Calculated properties

| crystal | space group | case | theory | remark | result | experiment |
|---|---|---|---|---|---|---|
| Zn2V3O8 | C2/m | Sb substituting for V (site 1 of 2), 1 in 6 | HSE06 | - | computed width of the largest electronic gap close to E_F 1.922 eV; computed occupied-unoccupied gap 1.922 eV; net spin magnetisation per cell 2 μB; maximum atom-resolved spin moment 1.605 μB | - |
| (010)-oriented AuAg₄Sn surface | Amm2, no. 38 | 9.2 Å thick film | AM05 | - | mean density of states in a window of roughly ±0.2 eV centred on E_F 0.314 states/eV per atom | - |
| Li4SnO4 | Cmcm | - | rigid-ion Morse (force field) | - | polycrystalline shear modulus in the Voigt-Reuss-Hill approximation 36.70 GPa; E_Hill 97.67 GPa; Γ-point frequency of the computational cell's topmost phonon branch 763.8 cm^-1; ν (Hill average) 0.331; longitudinal wave velocity of the polycrystalline aggregate 6.277 km/s; polycrystalline shear wave velocity 3.156 km/s | - |
| Cs₃ReO₄ | I4̄2m, no. 121 | - | r2SCAN | - | mean atomic volume 24.1 A^3/atom | - |
| Pd₁₅SeTe₁₆ | P3̄m1, no. 164 | - | r2SCAN | - | unit-cell parameter a 8.414 Å; cell length c 11.53 Å | - |
| YClBr₂ | C2/m, no. 12 | freestanding sheet, 5 layers thick | LDA | - | computed bandgap energy 3.65 eV | - |
| LaSAt | R3̄m, no. 166 | S-site Cl, substitution level 1/8 | rVV10 | - | substitution energy E_sub 0.56 eV | - |
| AlN | P42/mnm | (110) surface, 5.6 Å film | r2SCAN | - | CBM depth below vacuum 3.94 eV | AlN (phase not stated): electron affinity = 1.9 eV (clean surface, approximate) |
| MnVSn₂Se₈ | P1̄, no. 2 | - | r2SCAN+rVV10 | not the ground state | ν (Hill average) 0.302 | - |
| dipotassium diselenide (KSe) | P6̄2m, no. 189 | neutral K monovacancy (site 1 of 2), 36-atom host supercell | r2SCAN+D3(BJ)-ATM | doubtful: the moment doesn't fit the electron count, so bands are partly filled on this k-mesh | computed width of the largest electronic gap close to E_F 1.016 eV; computed occupied-unoccupied gap 0.000 eV | - |
| HfNi₂Si₃ | C2/m, no. 12 | neutral C interstitial defect, 48-atom host supercell | rev-vdW-DF2 | - | mean density of states in a window of roughly ±0.4 eV centred on E_F 0.338 states/eV per atom | - |
| (101̄0)-oriented Y₃RuAl₃Sn₂ surface | P6̄2m, no. 189 | 18.6 Å thick film | HSE03 | - | mean density of states in a window of roughly ±0.2 eV centred on E_F 0.321 states/eV per atom | - |